Simulation summary

RPBE run on intergranular diffusion of Hf along the Σ5 (210)[001] symmetrical tilt boundary in fcc Cu (remark: the same calculation in r2SCAN missed its lab check) finished: migration energy of the substitutional hafnium–copper vacancy complex along [001] = 1.43 eV, migration energy of the substitutional hafnium–copper vacancy complex along [12̄0] = 1.78 eV, energy barrier for Hf interstitial or interstitialcy migration along [001] = 1.44 eV, energy barrier for Hf interstitial or interstitialcy migration along [12̄0] = 1.44 eV